| Formula | Space group | Case | Method | Remark | Result |
|---|---|---|---|---|---|
| Al (aluminum) | Fm-3m, cubic | pair formed by an off-center S_Al substitutional defect and an interstitial H atom, 4.40 Å pair in a 108-site cell, first shells of 4 Al for H and 4 Al for S, 1 host atom common to both | PBEsol on rescaled r2SCAN geometries | not checked against measurements; takes r2SCAN's k-mesh correction, which is too large for this functional; may include binding to the vacancy beside S | binding energy (positive for attraction) 0.015 eV |
| Nb (single atom) / free-standing 1L h-BN with one V_B | - | - | rev-vdW-DF2 on r2SCAN+rVV10 geometries | the same calculation in r2SCAN+rVV10 missed its lab check | E_ads at the most favorable site, referenced to the isolated atom, positive for binding 11.16 eV; ETS − E_free atom for penetration through the sheet -9.84 eV; relative energy of the deepest site (zero: adatom on pristine sheet) -10.12 eV; ΔETS for passing through the sheet (ref. adatom on pristine sheet) -8.81 eV |
| Mo (molybdenum) | Im-3m, cubic | interstitial C paired with Al substituting for Mo, separated by 2.22 Å, 4 host atoms adjacent to both, 5 Mo around C, 108-site supercell | r²SCAN | not checked against measurements; the interaction reaches far, so further shells and periodic images may matter | binding energy (positive for attraction) -0.287 eV |
| Rh (rhodium) | Fm-3m, cubic | O–O interstitial–interstitial complex, 108-site supercell, O–O distance 2.23 Å, 2 shared host neighbors, each O coordinated by 4 Rh | RPBE on rescaled r2SCAN geometries | not checked against measurements; the interaction reaches far, so further shells and periodic images may matter | binding energy (positive for attraction) -0.189 eV |
| Sn adatom on a free-standing 1H-MoTe2 monolayer with a V_Te2 column vacancy (top and bottom Te of the same column missing) | - | - | HSE06+rVV10 on r2SCAN+rVV10 geometries | the same calculation in r2SCAN+rVV10 missed its lab check | E_ads at the most favorable site, referenced to the isolated atom, positive for binding 3.52 eV; ETS − E_free atom for penetration through the sheet -3.12 eV; relative energy of the deepest site (zero: adatom on pristine sheet) -2.29 eV; ΔETS for passing through the sheet (ref. adatom on pristine sheet) -1.89 eV |
| one Li atom on free-standing graphene with a trivacancy | - | - | rev-vdW-DF2 on r2SCAN+rVV10 geometries | the same calculation in r2SCAN+rVV10 missed its lab check | E_ads at the most favorable site, referenced to the isolated atom, positive for binding 3.27 eV; ETS − E_free atom for penetration through the sheet -2.90 eV; relative energy of the deepest site (zero: adatom on pristine sheet) -1.96 eV; ΔETS for passing through the sheet (ref. adatom on pristine sheet) -1.59 eV |
| Cu (copper) | Fm-3m, cubic | pair of substitutional Al and Mn atoms on the Cu sublattice, separated by 3.56 Å, their lattice sites by 3.57 Å, 4 host atoms adjacent to both, 108-site supercell | RPBE on rescaled r2SCAN geometries | the same calculation in r2SCAN missed its lab check on indium's pairs in Cu and Ag | binding energy (positive for attraction) 0.021 eV |
| single Na atom on freestanding monolayer 1H-MoTe2 with an O_Te substitutional defect in the upper face | - | - | rev-vdW-DF2 on r2SCAN+rVV10 geometries | the same calculation in r2SCAN+rVV10 missed its lab check | E_ads at the most favorable site, referenced to the isolated atom, positive for binding 1.50 eV; relative energy of the deepest site (zero: adatom on pristine sheet) -0.68 eV |
| one H atom on free-standing graphene with a six-atom hole (one ring) | - | - | r2SCAN+rVV10 | barely checked against measurements | adsorption energy E_ads at the most favourable site (referenced to the free atom, positive means bound) 4.93 eV; energy relative to ½ H2 (at its deepest site) -2.61 eV; energy relative to an adatom on the pristine sheet (at its deepest site) -4.08 eV |
| single Co atom on freestanding pristine monolayer 1H-MoTe2 | - | - | rev-vdW-DF2 on r2SCAN+rVV10 geometries | the same calculation in r2SCAN+rVV10 missed its lab check | E_ads at the most favorable site, referenced to the isolated atom, positive for binding 3.89 eV; ETS − E_free atom for penetration through the sheet -1.65 eV |
| one Co atom on free-standing monolayer 1H-WSe2 with a vacancy of one W and all its six Se neighbours | - | - | HSE06+rVV10 on r2SCAN+rVV10 geometries | the same calculation in r2SCAN+rVV10 missed its lab check; the empty opening is metastable | E_ads at the most favorable site, referenced to the isolated atom, positive for binding 4.58 eV; relative energy of the deepest site (zero: adatom on pristine sheet) -3.79 eV |
| one Cu atom on free-standing monolayer 1H-MoS2 with three empty S columns about one ring | - | - | HSE06+rVV10 on r2SCAN+rVV10 geometries | the same calculation in r2SCAN+rVV10 missed its lab check | E_ads at the most favorable site, referenced to the isolated atom, positive for binding 3.53 eV; ETS − E_free atom for penetration through the sheet -2.02 eV; relative energy of the deepest site (zero: adatom on pristine sheet) -2.16 eV; ΔETS for passing through the sheet (ref. adatom on pristine sheet) -0.65 eV |
| Au/1T-HfSe2 monolayer with one upper-face Se monovacancy (one Au atom, no substrate) | - | - | rev-vdW-DF2 on r2SCAN+rVV10 geometries | the same calculation in r2SCAN+rVV10 missed its lab check | E_ads at the most favorable site, referenced to the isolated atom, positive for binding 4.31 eV; ETS − E_free atom for penetration through the sheet -0.87 eV; relative energy of the deepest site (zero: adatom on pristine sheet) -2.87 eV; ΔETS for passing through the sheet (ref. adatom on pristine sheet) 0.58 eV |
| In (single atom) / free-standing 1L h-BN with one V_N | - | - | HSE06+rVV10 on r2SCAN+rVV10 geometries | the same calculation in r2SCAN+rVV10 missed its lab check | E_ads at the most favorable site, referenced to the isolated atom, positive for binding 1.84 eV; ETS − E_free atom for penetration through the sheet 3.32 eV; relative energy of the deepest site (zero: adatom on pristine sheet) -1.54 eV; ΔETS for passing through the sheet (ref. adatom on pristine sheet) 3.62 eV |
| Mo/1H-MoSe2 monolayer with one upper-face Se monovacancy (one Mo atom, no substrate) | - | - | HSE06+rVV10 on r2SCAN+rVV10 geometries | the same calculation in r2SCAN+rVV10 missed its lab check | E_ads at the most favorable site, referenced to the isolated atom, positive for binding 3.96 eV; relative energy of the deepest site (zero: adatom on pristine sheet) -2.95 eV |
| Ru adatom on freestanding 1H-MoS2 (monolayer, ε = 2% biaxial tension) with one S vacancy on each side, nearest to each other | - | - | RPBE on r2SCAN+rVV10 geometries | the same calculation in r2SCAN+rVV10 missed its lab check | E_ads at the most favorable site, referenced to the isolated atom, positive for binding 4.06 eV; ETS − E_free atom for penetration through the sheet -2.42 eV; relative energy of the deepest site (zero: adatom on pristine sheet) -1.70 eV; ΔETS for passing through the sheet (ref. adatom on pristine sheet) -0.06 eV |